Computed values

r2SCAN run on Li₂B₂Se₅ (C2/c, no. 15) finished: Bader charge of Se = -0.70 e
r2SCAN run on Li₂Ge₂Se₅ (Cmc2₁, no. 36) finished: Bader charge of Se = -0.77 e